hexagonal TaN (space group P-6m2, hexagonal), La dissolved, element-rich limits at μi = μi(pure element) or where a vacancy formation energy reaches zero, other compounds neglected by optB86b-vdW on r2SCAN geometries (remark: the same calculation in r2SCAN missed its lab check; a structure wasn't relaxed in its final electronic state; may not be converged with the cell's size; this route is in doubt) → equilibrium activation energy for diffusion by the Ta vacancy mechanism, relative to its most stable site (Ta-rich limit) 6.02 eV, equilibrium activation energy Q for diffusion via Ta vacancies in the N-rich limit, measured from its lowest-energy site 3.35 eV
trigonal Ta2C (space group P-3m1, trigonal), Hf dissolved, element-rich limits at μi = μi(pure element) or where a vacancy formation energy reaches zero, other compounds neglected by RPBE on r2SCAN geometries (remark: the same calculation in r2SCAN missed its lab check) → equilibrium activation energy for diffusion by the Ta vacancy mechanism, relative to its most stable site (Ta-rich limit) 8.30 eV, equilibrium activation energy Q for diffusion via Ta vacancies in the C-rich limit, measured from its lowest-energy site 7.31 eV
cubic TaC (space group Fm-3m, cubic), Hf dissolved, element-rich limits at μi = μi(pure element) or where a vacancy formation energy reaches zero, other compounds neglected by optB86b-vdW on r2SCAN geometries (remark: the same calculation in r2SCAN missed its lab check) → equilibrium activation energy for diffusion by the Ta vacancy mechanism, relative to its most stable site (Ta-rich limit) 8.65 eV, equilibrium activation energy Q for diffusion via Ta vacancies in the C-rich limit, measured from its lowest-energy site 8.05 eV
hexagonal TaSi2 (space group P6_222, hexagonal), Hf dissolved, element-rich limits at μi = μi(pure element) or where a vacancy formation energy reaches zero, other compounds neglected by PBEsol on r2SCAN geometries (remark: the same calculation in r2SCAN missed its lab check; this route is in doubt) → equilibrium activation energy for diffusion by the Ta vacancy mechanism, relative to its most stable site (Ta-rich limit) 8.88 eV, equilibrium activation energy Q for diffusion via Ta vacancies in the Si-rich limit, measured from its lowest-energy site 7.13 eV